First-principles data

The band of the symmetric C-H stretch of CH3 bonded to O (one mode per cell) at the reacting site before the step OMe* → H2C=O* + H* (earlier: OMe is adsorbed alone) on bare molybdenum (110) substrate (1.1 nm² cell) was studied in PBEsol (remark: such values missed their lab check in r2SCAN+rVV10), where its harmonic vibrational wavenumber ν̃ equals 2932 cm-1. (CH3)3CNH2(ads) on Ru(0001) at a preadsorbed hfac coverage of 1.3 nm⁻² (1.59 nm² cell, hfac: hexafluoroacetylacetonate) was studied in optB88-vdW//rev-vdW-DF2 (remark: the same calculation in rev-vdW-DF2 missed its lab check on clean surfaces; the clean surface's cell may differ in width), where its E_ads − E_ads(clean surface), positive if weaker equals -0.68 eV. Within PBEsol ΔSCF on r2SCAN+rVV10 geometries, a Hf atom (in C4H13HfO4; bonded to 4 O, and to 2 O of the surface) of reacted Hf(OMe)4 (turned into C4H13HfO4 (with H from the slab, on O)) on amorphous SiO2 (OSiMe3: 2.1 nm⁻², OH: 2.1 nm⁻²) (coverage 0.69 per nm²) (remark: not checked against measurements; one small patch, and a learned potential made the glass; the surface is metastable, as it has a lower form; other products may be lower; less sure for a transition metal in a compound) is found to have a Hf 4f7/2 chemical shift referenced to Hf bonded to 4 O in gaseous hafnium(IV) methoxide of -0.78 eV. the loss of one H atom from adsorbed CH3OH to the Ir(111) surface, leaving CH2OH* and H*, at a CO precoverage of 3.9 per nm² (1.03 nm² cell) was studied in harmonic transition-state theory on RPBE//rev-vdW-DF2 (remark: the reactant is unbound in this method, so this means little), where its log10 of the forward rate coefficient in s⁻¹ at 200 °C equals 2.7, its log10 of the forward rate coefficient in s⁻¹ at 300 °C equals 4.4 and its log10 of the forward rate coefficient in s⁻¹ at 400 °C equals 5.6. An ordered monolayer of the thiol C6H5F9S (R-SH → RS* + ½ H2, R = 1H,1H,2H,2H-perfluorohexyl) on adsorbate-free Ta(110) surface (3.72 molecules per nm², 2 per cell) was studied in rev-vdW-DF2 (remark: this kind of calculation missed its lab check), where its monolayer thickness (top atom of the uncoated surface to top atom of the molecules, excluding H) equals 9.6 angstrom. Within G0W0@ωB97X-D3(BJ)//ωB97X-D3(BJ), gaseous TiCpCl2 (name: dichloro(cyclopentadienyl)titanium) (remark: not checked against measurements) is found to have a BE of occupied level 7 (levels counted from the highest, degeneracies grouped) of 12.3 eV, a BE of occupied level 8 (levels counted from the highest, degeneracies grouped) of 14.0 eV, a BE of occupied level 9 (levels counted from the highest, degeneracies grouped) of 14.3 eV, a BE of occupied level 10 (levels counted from the highest, degeneracies grouped) of 14.6 eV, a BE of occupied level 11 (levels counted from the highest, degeneracies grouped) of 18.4 eV and a BE of occupied level 12 (levels counted from the highest, degeneracies grouped) of 18.8 eV. Within rev-vdW-DF2, an ordered monolayer of the carboxylic acid C9H18O2 (R-COOH → RCOO* + H*, R = octyl, H* on a surface anion) on bare GaN(10-10) (3.04 molecules per nm², 1 per cell) (remark: this kind of calculation missed its lab check; such tilts were far too large) is found to have a chain tilt angle from the surface normal of 55 degrees. (111) cleavage through a layer of substitutional Ru on Cu sites in copper (Fm-3m) (9.04 Ru per nm² or 1 per 2 primitive cells of the plane, neutral cell, cut between atomic planes 2.06 Å apart) was studied in r²SCAN (remark: this method missed its lab check), where its E_seg per Ru atom (bulk → relaxed cleavage surface, negative values weaken cohesion) equals 0.22 eV and its change in relaxed work of separation ΔW_sep/W_sep,0 relative to the pure crystal equals 10.3 %.